First-principles data

Within BEEF-vdW, a (010) film of Bi5Sb7 (about 13 Å thick ({11-20} on the underlying hexagonal axes), with Sn for the outermost Sb) is found to have a D(E) averaged from about 0.2 eV below to about 0.2 eV above EF of 0.425 states/eV per atom.
Within vdW-DF, BaIr2B2 [I4/mmm, tetragonal] is found to have a D(E) averaged from about 0.4 eV below to about 0.4 eV above EF of 0.272 states/eV per atom.
A neutral Ni vacancy in TiNiSi [P-62m] (27-atom cell, from the pure elements) was studied in HSE06 (remark: doubtful: it includes the strain energy of another functional's geometry), where its defect formation enthalpy ΔHf equals 2.68 eV.
Within HSE06+D3(BJ), Si2Te3S [P1, triclinic] (remark: doubtful: the cell and its end members may not have kept one structure) is found to have an energy of mixing ΔE_mix (reference states: SiS2 and SiTe2, both in space group Ibam) of 31.65 meV atom⁻¹.
Ga3Al5P8 [R3m, rhombohedral] was studied in optB88-vdW, where its theoretical maximum gap around the Fermi energy equals 1.616 eV and its theoretical E_gap (HOMO-LUMO) equals 1.616 eV.
Li2AgAsS4 [I-42m] was studied in PBEsol, where its lowest Γ-point phonon frequency excluding acoustic modes (imaginary reported as negative) equals 48.80 cm-1.
A P-for-S substitution (P_S) in Cd4SSe3 [Pmm2, orthorhombic] (site fraction 1/4) was studied in r2SCAN, where its unit-cell parameter a equals 4.296 Å, its length of lattice vector b equals 8.581 Å, its length of lattice vector c equals 6.059 Å, its mean distance between the dopant and its 4 nearest neighbours equals 2.504 Å and its volumetric strain based on volume per atom equals -0.042 %.
A Sc-for-Ti substitution (Sc_Ti) in TiMnFe4 [F-43m, cubic] (site fraction 1/4) was studied in PBEsol, where its D(E) averaged from about 0.4 eV below to about 0.4 eV above EF equals 0.980 states/eV per atom, its DOS spin polarization near EF equals 19.13 %, its total spin moment ms of the cell equals 38.49 μ_B and its maximum site-projected spin moment equals 3.235 μ_B.
Within vdW-DF-C09, Rh3Co4 [R3m, rhombohedral] is found to have a D(E) averaged from about 0.2 eV below to about 0.2 eV above EF of 1.388 states/eV per atom, a DOS spin polarization near EF of -21.24 % and a maximum site-projected spin moment of 1.672 μ_B.
Within HSE06+D3, HfSeHI [R3m] is found to have a theoretical electronic band gap of 2.52 eV.
Within PBEsol, a Si-for-P substitution (Si_P) (site 5 of 7) in Ga2Al5P7 [R3m, rhombohedral] (site fraction 1/21) is found to have a theoretical maximum gap around the Fermi energy of 1.062 eV and a theoretical E_gap (HOMO-LUMO) of 0.000 eV.
Within r2SCAN, Zr2CoGe [P21/m] is found to have a unit-cell parameter a of 5.421 Å, a length of lattice vector b of 3.749 Å, a length of lattice vector c of 7.501 Å, a density of 7.334 g/cm^3, a mean nearest-neighbor separation of 2.552 Å and a conventional unit-cell parameter β of 111.1 degrees.
A neutral Sb antisite on the In site (Sb_In) (next to 1 As and 3 N) in In4NAs2Sb [R3m, rhombohedral] (32-atom simulation cell, with respect to the elemental phases) was studied in r2SCAN, where its defect formation enthalpy ΔHf equals 1.13 eV.
A (0 0 1)-oriented surface of α-NaHg (10.3 Å thick layer) was studied in r²SCAN+D4, where its theoretical electronic band gap equals 0.00 eV.
Within HSE06, a (1 1 0)-oriented surface of Sc2HfGa [P4/mmm, tetragonal] (9.0 Å thick layer) is found to have a theoretical electronic band gap of 0.00 eV.
B substituting for N (site 2 of 4) in TaNb7N4 [P3m1] (1 in 16) was studied in PBEsol (remark: doubtful), where its energy of substitution equals 1.26 eV.